First-principles data

r2SCAN with HSE06 band edges gives Si$_{P}$ in BaSi$_{7}$P$_{10}$ (P1) (Wyckoff position 1a (0.92, 0.64, 0.17)) (remark: further charges may be stable) an emission width at 300 K (hole capture at charge -1) of 0.29 eV.